{"compound": "SrCaMn2Bi2H2", "space_group": "P3m1, no. 156", "method": "HSE06 hybrid DFT", "volume [Å³/atom]": 23.0}
{"compound": "K2H", "space_group": "P-3m1, no. 164", "method": "r2SCAN meta-GGA", "resistivity at 300 K of a square wire 8 nm wide in r2SCAN [μΩ cm]": 29.6}
{"compound": "Nd2BeO3", "space_group": "Immm", "method": "DFT (PBEsol)", "remark": "4f levels left out", "calculated band gap [eV]": 0.00}
{"compound": "antifluorite dimagnesium stannide", "space_group": "Fm-3m, no. 225", "method": "TASK", "calculated excess of the least direct gap over the band gap in TASK [eV]": 2.20}
{"compound": "BaCaSi4", "space_group": "I-4m2", "method": "r2SCAN meta-GGA", "volume [Å³/atom]": 23.1}
{"compound": "Zn2GaO2N", "space_group": "P6_3mc, no. 186", "system": "temperature: 300", "method": "Boltzmann equation in r²SCAN", "mean lattice thermal conductivity in r2SCAN at 300 K [W/(m K)]": 46.8, "lattice thermal conductivity in its worst direction at 300 K by the Boltzmann equation in r2SCAN [W/(m K)]": 35.90, "ratio of the best direction's lattice thermal conductivity to the worst's at 300 K by the Boltzmann equation in r2SCAN": 1.45, "mean width of the phonons, as a share of their frequency, at 300 K by the Boltzmann equation in r2SCAN [%]": 0.77, "share of the lattice thermal conductivity that is tunnelling between modes at 300 K by the Boltzmann equation in r2SCAN [%]": 0.30}
{"compound": "Zn5Be4Fe3Si6O24", "space_group": "P1, no. 1", "method": "r²SCAN+U", "remark": "the magnetic order is undecided", "net magnetic moment [μB/atom]": 0.10}
{"compound": "Y5TaMo2O16", "space_group": "P2/c", "method": "r2SCAN meta-GGA", "net magnetic moment [μB/atom]": 0.00}
{"compound": "chalcopyrite magnesium germanium diarsenide", "method": "HSE06 with spin-orbit coupling where it matters, averaged at 300 K, over all directions", "mean hole mass in HSE06 [mₑ]": 0.33}
{"compound": "VWO4", "space_group": "C2/m", "method": "r2SCAN meta-GGA", "shear modulus [GPa]": 118, "Young's modulus [GPa]": 306}
{"compound": "CsRb3Ir4Ta4O24", "space_group": "P312", "method": "HSE06 hybrid DFT", "calculated band gap [eV]": 1.97}
{"compound": "LiMg6Ga3", "space_group": "P6_3mc, no. 186", "method": "r2SCAN meta-GGA", "shear modulus [GPa]": 20, "Young's modulus [GPa]": 53}